Simulation summary

DFT (PBEsol) run on Gd2YAg2Al in I4mm finished: V/N = 23.2 A^3/atom
DFT (LDA) run on TiCo₄Au in #216 finished: net spin moment = 0.74 μB per atom
mBJ run on KScO₂ in #160 finished: calculated Eg (direct) = 5.807 eV
PET-OMat-S (machine-learned potential) run on Zr₄In₂CO in #164 (remark: without LO-TO splitting) finished: highest Γ-point phonon frequency = 572 cm⁻¹
DFT (LDA) run on LiMgPdSn in #216 finished: formation energy = -0.64 eV atom⁻¹
hybrid DFT (HSE06) run on Ca₄N₂Se in #63 finished: calculated VBM–CBM gap = 1.76 eV
DFT (r2SCAN) run on AgCu₂AsTe₄ in #121, -1.6% equibiaxial strain in (001) finished: calculated VBM–CBM gap = 0.00 eV
r2SCAN+SOC run on In3Al in Cmmm (remark: doubtful) finished: mean magnitude of the group velocity on the Fermi surface = 12.47 10⁵ m/s
PET-OMAD-S (machine-learned potential) run on Ba₂SrCaS₄ in #10, +2.25% [100] uniaxial strain finished: V/N = 28.3 A^3/atom
hybrid DFT (HSE06) run on Ag₃PdCu₂Sn₂ in #38 (remark: doubtful: differences from other cells or methods may come from unequal k-meshes, smearings or other settings) finished: density of states within about 0.2 eV of the Fermi energy = 0.280 states/eV per atom
SevenNet-0 (machine-learned potential) run on Sc₃AlSi₂ in #71, applied [100]–[010] shear of +2.25% (remark: without LO-TO splitting) finished: highest Γ-point phonon frequency = 323 cm⁻¹
DFT (r2SCAN) run on Cd₂Sn₂AsSb₃ in #5, -1.5% [100] uniaxial strain finished: frequency of the lowest Γ-point optical mode (negative values denote imaginary frequencies) = 35.36 cm⁻¹